DFT results

[HISS] (101) AgCu surface (P4/nmm, no. 129), 8.3 Å film (remark: doubtful: it includes the strain energy of another functional's geometry): surface energy σ = 1.1 J m-2
[r2SCAN] BaAuSbTe3 (P21/m), (010) surface, 4.4 Å film: surface energy σ = 0.3 J m-2
[SevenNet-0 (machine-learned potential)] KICl2 (P63/mmc), (11-20) surface, 12.5 Å film: surface energy σ = 0.1 J m-2
[HISS] (11-20) AlCu2Ni surface (R3m, no. 160), 3.9 Å film (remark: doubtful: it includes the strain energy of another functional's geometry): surface energy σ = 1.7 J m-2
[PBEsol] (001) body-centered tetragonal Ga surface, 11.2 Å film: surface energy σ = 0.5 J m-2; vs experimental value: Ga (Cmce): mean surface energy 0.77 J/m² (293 K)
[HSE06] (10-11) Pd4W surface (R-3m, no. 166), 7.1 Å film (remark: doubtful: it includes the strain energy of another functional's geometry): surface energy σ = 1.9 J m-2
[LDA] (100) Gd2S3-type O3Sc2 surface, 11.2 Å film (remark: doubtful: it includes the strain energy of another functional's geometry): surface energy σ = 1.2 J m-2
[PBEsol] (110) CoPdTiZr surface (P4mm, no. 99), 4.2 Å film: surface energy σ = 1.8 J m-2
[r2SCAN+SOC] (11-20) La2Rh surface (R-3m, no. 166), 10.6 Å film (remark: doubtful: it includes the strain energy of another functional's geometry): surface energy σ = 0.9 J m-2
[PBEsol] (110) AlMnPt2 surface (P4/mmm, no. 123), 8.0 Å film (remark: not the ground state): surface energy σ = 1.9 J m-2
[r2SCAN+D3(BJ)] Mo4AlS8 (I-4m2), (001) surface, 14.5 Å film (remark: doubtful: it includes the strain energy of another functional's geometry): surface energy σ = 0.7 J m-2
[HSE06] (110) ordered PbSe0.75Te0.25 surface (P4/mmm, no. 123), 15.5 Å film: surface energy σ = 0.2 J m-2